## Fr$_{4}$HfS$_{4}$ (I$\bar{4}$2m)
r²SCAN+rVV10 shifted to the HSE06 gap results
onset of direct absorption at 1 per μm: 3.87 eV
calculated onset above band gap: 0.28 eV
onset of direct absorption at 10 per μm: 4.37 eV
direct absorption at 589 nm: 0.00 per μm
efficiency of an ideal solar cell 0.5 μm thick by direct absorption: 0.1 %

## ZrO$_{2}$ (zirconium oxide) (C2/m)
r²SCAN shifted to the HSE06 gap results
onset of direct absorption at 1 per μm: 6.29 eV
calculated onset above band gap: 0.26 eV
onset of direct absorption at 10 per μm: 6.38 eV
direct absorption at 589 nm: 0.00 per μm
efficiency of an ideal solar cell 0.5 μm thick by direct absorption: 0.0 %

## triclinic H4KO5Sb (P-1)
r²SCAN shifted to the HSE06 gap results
onset of direct absorption at 1 per μm: 5.77 eV
calculated onset above band gap: 0.49 eV
onset of direct absorption at 10 per μm: 6.43 eV
direct absorption at 589 nm: 0.00 per μm
efficiency of an ideal solar cell 0.5 μm thick by direct absorption: 0.0 %

## CsLiHg$_{2}$Br$_{6}$ (R$\bar{3}$)
r²SCAN+rVV10 shifted to the HSE06 gap results
onset of direct absorption at 1 per μm: 3.62 eV
calculated onset above band gap: 0.42 eV
onset of direct absorption at 10 per μm: 3.92 eV
direct absorption at 589 nm: 0.00 per μm
efficiency of an ideal solar cell 0.5 μm thick by direct absorption: 1.1 %

## Li$_{4}$SnS$_{4}$ (lithium orthothiostannate) (Pnma)
r²SCAN shifted to the HSE06 gap results
onset of direct absorption at 1 per μm: 3.51 eV
calculated onset above band gap: 0.04 eV
onset of direct absorption at 10 per μm: 3.77 eV
direct absorption at 589 nm: 0.00 per μm
efficiency of an ideal solar cell 0.5 μm thick by direct absorption: 1.2 %

## C$_{16}$H$_{15}$NOS (Cc)
r²SCAN+rVV10 shifted to the HSE06 gap results
onset of direct absorption at 1 per μm: 4.69 eV
calculated onset above band gap: 0.07 eV
onset of direct absorption at 10 per μm: 4.88 eV
direct absorption at 589 nm: 0.00 per μm
efficiency of an ideal solar cell 0.5 μm thick by direct absorption: 0.0 %

## alpha1-Cr2P2O7 (C2/c)
r²SCAN+U shifted to the HSE06 gap results
onset of direct absorption at 1 per μm: 4.22 eV
calculated onset above band gap: 0.04 eV
onset of direct absorption at 10 per μm: 7.44 eV
direct absorption at 589 nm: 0.00 per μm
efficiency of an ideal solar cell 0.5 μm thick by direct absorption: 0.0 %

## C4H17N2O12P3Zn2 (Pc)
r²SCAN+rVV10 shifted to the HSE06 gap results
onset of direct absorption at 1 per μm: 7.27 eV
calculated onset above band gap: 0.61 eV
onset of direct absorption at 10 per μm: 7.97 eV
direct absorption at 589 nm: 0.00 per μm
efficiency of an ideal solar cell 0.5 μm thick by direct absorption: 0.0 %

## Li$_{3}$ScSe$_{3}$ (R$\bar{3}$)
r²SCAN shifted to the HSE06 gap results
onset of direct absorption at 1 per μm: 3.24 eV
calculated onset above band gap: 0.38 eV
onset of direct absorption at 10 per μm: 3.54 eV
direct absorption at 589 nm: 0.00 per μm
efficiency of an ideal solar cell 0.5 μm thick by direct absorption: 2.3 %

## orthorhombic gadolinium molybdate
r²SCAN shifted to the HSE06 gap results
onset of direct absorption at 1 per μm: 5.23 eV
calculated onset above band gap: 0.13 eV
onset of direct absorption at 10 per μm: 5.56 eV
direct absorption at 589 nm: 0.00 per μm
efficiency of an ideal solar cell 0.5 μm thick by direct absorption: 0.0 %

## C$_{11}$H$_{9}$BrCl$_{2}$O$_{2}$ (P$\bar{1}$)
r²SCAN+rVV10 shifted to the HSE06 gap results
onset of direct absorption at 1 per μm: 3.56 eV
calculated onset above band gap: 0.03 eV
onset of direct absorption at 10 per μm: 3.56 eV
direct absorption at 589 nm: 0.00 per μm
efficiency of an ideal solar cell 0.5 μm thick by direct absorption: 1.0 %

## NaPrCr$_{2}$O$_{8}$ (I$\bar{4}$m2)
r²SCAN shifted to the HSE06 gap results
remark: 4f levels left out
onset of direct absorption at 1 per μm: 3.78 eV
calculated onset above band gap: 0.16 eV
onset of direct absorption at 10 per μm: 4.23 eV
direct absorption at 589 nm: 0.00 per μm
efficiency of an ideal solar cell 0.5 μm thick by direct absorption: 0.3 %